crystal; symmetry; case; method; remark; result
ReB2-type WB2; -; -; DFT-PBEsol; -; DOS near EF (about ±0.4 eV) 0.143 states/eV per atom
NaZrS2; R-3m; (11-20)-oriented surface, 5.4 Å slab; hybrid DFT (HSE06); doubtful; work function φ 3.51 eV
YZn6Ga2; P4/mmm; neutral vacancy on the Y sublattice (V_Y), pure-element reservoirs, 36-atom supercell; DFT (r2SCAN); doubtful; formation energy E_f 3.26 eV
Ca3PdNi; P21/m; -; DFT (r2SCAN); -; "a 7.940 Å; unit cell dimension b 4.189 Å; cell length c 8.190 Å; mass density 3.786 g cm⁻³; mean nearest-neighbour distance 2.775 Å; conventional unit-cell parameter β 113.2 degrees"